Calculated properties

1. Nb5Mo4Ru [No. 123]: DFT (r2SCAN) reflectance (λ = 450 nm) 56 %, reflectance (λ = 550 nm) 58 %, reflectance (λ = 633 nm) 63 %, reflectance (λ = 650 nm) 64 %
2. ZrNiRhAu [No. 47]: DFT (r2SCAN) reflectance (λ = 450 nm) 64 %, reflectance (λ = 550 nm) 62 %, reflectance (λ = 633 nm) 63 %, reflectance (λ = 650 nm) 63 %
3. YScP2 [No. 166]: DFT (r2SCAN) reflectance (λ = 450 nm) 37 %, reflectance (λ = 550 nm) 38 %, reflectance (λ = 633 nm) 39 %, reflectance (λ = 650 nm) 39 %
4. Sr3Pt4Sb4 [Immm]: r2SCAN+rVV10 reflectance (λ = 450 nm) 40 %, reflectance (λ = 550 nm) 47 %, reflectance (λ = 633 nm) 53 %, reflectance (λ = 650 nm) 54 %
5. Y6C2AsS3 [No. 12]: DFT (r2SCAN) reflectance (λ = 450 nm) 27 %, reflectance (λ = 550 nm) 28 %, reflectance (λ = 633 nm) 29 %, reflectance (λ = 650 nm) 29 %
6. B2 LuIr: DFT (r2SCAN) reflectance (λ = 450 nm) 24 %, reflectance (λ = 550 nm) 63 %, reflectance (λ = 633 nm) 71 %, reflectance (λ = 650 nm) 72 %
7. Zr3Ni8Zn [No. 160]: DFT (r2SCAN) reflectance (λ = 450 nm) 57 %, reflectance (λ = 550 nm) 59 %, reflectance (λ = 633 nm) 62 %, reflectance (λ = 650 nm) 63 %
8. Ni2RuRh [No. 119]: DFT (r2SCAN) reflectance (λ = 450 nm) 75 %, reflectance (λ = 550 nm) 78 %, reflectance (λ = 633 nm) 79 %, reflectance (λ = 650 nm) 78 %
9. Ir5Zn [No. 123]: DFT (r2SCAN) reflectance (λ = 450 nm) 69 %, reflectance (λ = 550 nm) 71 %, reflectance (λ = 633 nm) 68 %, reflectance (λ = 650 nm) 69 %
10. LaRhZn2 [No. 59]: DFT (r2SCAN) reflectance (λ = 450 nm) 51 %, reflectance (λ = 550 nm) 53 %, reflectance (λ = 633 nm) 55 %, reflectance (λ = 650 nm) 55 %
11. Sn2AsS [No. 166]: DFT (r2SCAN) reflectance (λ = 450 nm) 65 %, reflectance (λ = 550 nm) 68 %, reflectance (λ = 633 nm) 66 %, reflectance (λ = 650 nm) 64 %
12. AgAu4In [Cmmm]: DFT (r2SCAN) reflectance (λ = 450 nm) 56 %, reflectance (λ = 550 nm) 79 %, reflectance (λ = 633 nm) 83 %, reflectance (λ = 650 nm) 83 %
13. Ca2HfPt4Si3 [No. 115]: DFT (r2SCAN) reflectance (λ = 450 nm) 43 %, reflectance (λ = 550 nm) 41 %, reflectance (λ = 633 nm) 45 %, reflectance (λ = 650 nm) 44 %
14. CaNiAl4 [No. 63]: DFT (r2SCAN) reflectance (λ = 450 nm) 59 %, reflectance (λ = 550 nm) 58 %, reflectance (λ = 633 nm) 61 %, reflectance (λ = 650 nm) 61 %
15. YRhPtIn [No. 216]: DFT (r2SCAN) reflectance (λ = 450 nm) 42 %, reflectance (λ = 550 nm) 43 %, reflectance (λ = 633 nm) 48 %, reflectance (λ = 650 nm) 49 %
16. VSe2 [P63/mmc]: r2SCAN+rVV10 reflectance (λ = 450 nm) 32 %, reflectance (λ = 550 nm) 36 %, reflectance (λ = 633 nm) 42 %, reflectance (λ = 650 nm) 44 %
17. Sr2Rh3ZnGa4 [P-4m2]: DFT (r2SCAN) reflectance (λ = 450 nm) 59 %, reflectance (λ = 550 nm) 53 %, reflectance (λ = 633 nm) 61 %, reflectance (λ = 650 nm) 62 %
18. LaPt2Al [No. 62]: DFT (r2SCAN) reflectance (λ = 450 nm) 52 %, reflectance (λ = 550 nm) 54 %, reflectance (λ = 633 nm) 56 %, reflectance (λ = 650 nm) 55 %
19. Rh3Zn2Si2 [R-3m]: DFT (r2SCAN) reflectance (λ = 450 nm) 49 %, reflectance (λ = 550 nm) 57 %, reflectance (λ = 633 nm) 50 %, reflectance (λ = 650 nm) 51 %
20. CeIrSi2 [No. 63]: DFT (r2SCAN) reflectance (λ = 450 nm) 42 %, reflectance (λ = 550 nm) 54 %, reflectance (λ = 633 nm) 57 %, reflectance (λ = 650 nm) 57 %
21. MgNbPd4 [C2/m]: DFT (r2SCAN) reflectance (λ = 450 nm) 59 %, reflectance (λ = 550 nm) 56 %, reflectance (λ = 633 nm) 57 %, reflectance (λ = 650 nm) 56 %
22. MgNiAu6 [P4/mmm]: DFT (r2SCAN) reflectance (λ = 450 nm) 54 %, reflectance (λ = 550 nm) 63 %, reflectance (λ = 633 nm) 72 %, reflectance (λ = 650 nm) 73 %
23. LaAlGe2 [Cmcm]: DFT (r2SCAN) reflectance (λ = 450 nm) 57 %, reflectance (λ = 550 nm) 58 %, reflectance (λ = 633 nm) 58 %, reflectance (λ = 650 nm) 58 %
24. Ca2LaZn2Ge2 [No. 166]: r2SCAN+rVV10 reflectance (λ = 450 nm) 42 %, reflectance (λ = 550 nm) 47 %, reflectance (λ = 633 nm) 49 %, reflectance (λ = 650 nm) 50 %
25. Ag3Au12Sn [P4/mmm]: DFT (r2SCAN) reflectance (λ = 450 nm) 52 %, reflectance (λ = 550 nm) 63 %, reflectance (λ = 633 nm) 82 %, reflectance (λ = 650 nm) 84 %
26. YScPt2Ga2 [No. 164]: DFT (r2SCAN) reflectance (λ = 450 nm) 41 %, reflectance (λ = 550 nm) 39 %, reflectance (λ = 633 nm) 43 %, reflectance (λ = 650 nm) 45 %
27. MgZrIn2 [No. 65]: DFT (r2SCAN) reflectance (λ = 450 nm) 59 %, reflectance (λ = 550 nm) 56 %, reflectance (λ = 633 nm) 53 %, reflectance (λ = 650 nm) 53 %
28. AuBe5-type LuCu5: DFT (r2SCAN) reflectance (λ = 450 nm) 57 %, reflectance (λ = 550 nm) 62 %, reflectance (λ = 633 nm) 60 %, reflectance (λ = 650 nm) 58 %
29. La3Ni2Si7 [No. 65]: DFT (r2SCAN) reflectance (λ = 450 nm) 53 %, reflectance (λ = 550 nm) 57 %, reflectance (λ = 633 nm) 59 %, reflectance (λ = 650 nm) 60 %
30. ScHf2CuAu2Zn3 [No. 38]: DFT (r2SCAN) reflectance (λ = 450 nm) 52 %, reflectance (λ = 550 nm) 56 %, reflectance (λ = 633 nm) 60 %, reflectance (λ = 650 nm) 60 %
31. Ba3Al2SnGe [No. 44]: DFT (r2SCAN) reflectance (λ = 450 nm) 45 %, reflectance (λ = 550 nm) 43 %, reflectance (λ = 633 nm) 41 %, reflectance (λ = 650 nm) 42 %
32. BaAuAl2Sn [No. 107]: DFT (r2SCAN) reflectance (λ = 450 nm) 55 %, reflectance (λ = 550 nm) 56 %, reflectance (λ = 633 nm) 56 %, reflectance (λ = 650 nm) 54 %